Calculated properties

With DFT-r2SCAN, we obtain for TiVAl2 in I4/mmm a largest atomic magnetic moment of 1.30 Bohr magnetons, a spontaneous magnetization of 0.06 T and a Fermi-level spin polarization magnitude of 5 %.

With DFT-r2SCAN, we obtain for Ni4TiAs2 in P42/mnm a largest atomic magnetic moment of 0.36 Bohr magnetons, a spontaneous magnetization of 0.11 T, a Fermi-level spin polarization magnitude of 5 % and a FM stabilisation energy against the most favourable competing order of 9 meV per magnetic atom.

Calculations on NiBi2O4 in P21/c with r2SCAN+rVV10 yield a largest atomic magnetic moment of 1.62 Bohr magnetons, a spontaneous magnetization of 0.00 T and a FM stabilisation energy against the most favourable competing order of -8 meV per magnetic atom.

With DFT-r2SCAN, we obtain for Ni10Pt9H2 in R-3m (remark: the magnetic order is undecided) a largest atomic magnetic moment of 1.06 Bohr magnetons, a spontaneous magnetization of 0.33 T, a Fermi-level spin polarization magnitude of 31 % and a FM stabilisation energy against the most favourable competing order of -1.8 meV per magnetic atom.